gas-phase reaction ScF2 → ScF + F by CCSD(T)//PBE0-D3(BJ) (remark: not checked against measurements; a ground state's spin is unsure) => bond dissociation enthalpy at 298 K 614.9 kJ/mol